crystal; symmetry; system; functional; remark; mean lateral strain ε_lat [%]
Ta4WN5; P-6m2; ε_[0001] = +2%, uniaxial; r2SCAN meta-GGA; -; -0.448
VTaCSi; R3m; ε_[0001] = -1%, uniaxial; DFT (PBE); -; 0.376
HfSSe; P3m1; ε_[1-100] = -1.5%, uniaxial; PBE+D3(BJ); -; 0.265
Pd2SiGe; P21; -3% uniaxial strain along [010]; DFT (PBE); -; 1.921
α-cristobalite SiO2; P4_12_12; ε_[001] = -1%, uniaxial; DFT (PBEsol); -; -0.135
Pb2ZrTiO6; I4mm; ε_[001] = +0.8%, uniaxial; DFT (PBEsol); -; -0.201
ordered CdS0.5Se0.5; P3m1; ε_[11-20] = +1.5%, uniaxial; DFT (PBEsol); -; -0.551
Sr3MgPtO6; R-3c; ε_[1-100] = -0.8%, uniaxial; DFT (PBE); -; 0.206
IrCuAl2; P63mc; -2.4% uniaxial strain along [1-100]; DFT (PBEsol); -; 0.737
ordered Cd0.75Zn0.25Se; P3m1; ε_[11-20] = +4.5%, uniaxial; DFT (PBEsol); -; -1.628
Cu2InAlO4; C2/m; +1% uniaxial strain along [100]; DFT (PBEsol); doubtful; -0.375
ordered HgSe0.5Te0.5; P-4m2; ε_[001] = -1.5%, uniaxial; DFT (PBE); -; 0.630
NiAs-type IrSn; -; ε_[1-100] = +1.5%, uniaxial; DFT (PBE); -; -0.552
In5Ga3Se6S2; P3m1; ε_[0001] = -0.8%, uniaxial; PBE+D3(BJ); -; 0.098
RuNiAl2; P4/mmm; ε_[001] = +3.6%, uniaxial; DFT-LDA; -; -1.058
LiTaO3; R-3c; ε_[0001] = -2%, uniaxial; DFT (PBEsol); -; 0.587
HfTi2V2N5; R-3m; ε_[0001] = -1.6%, uniaxial; r2SCAN meta-GGA; -; 0.502
tetragonal ZrO2; -; ε_[001] = -1.5%, uniaxial; DFT (PBEsol); -; 0.172
CuInO3; R3m; -0.8% uniaxial strain along [0001]; DFT (PBEsol); -; 0.307
BaPbSn2O6; P4/mmm; ε_[110] = -1.6%, uniaxial; r2SCAN meta-GGA; -; 0.419
zircon-type TmVO4; -; ε_[110] = +1%, uniaxial; DFT (PBE); -; -0.386
Mo3TlTe3; P6_3/m; ε_[0001] = -2.4%, uniaxial; DFT (PBEsol); -; 0.910
BaSrNBr; R3m; -1.2% uniaxial strain along [0001]; DFT (PBEsol); -; 0.326
TiTa2NbCo8; R3m; +0.8% uniaxial strain along [0001]; DFT (PBEsol); -; -0.192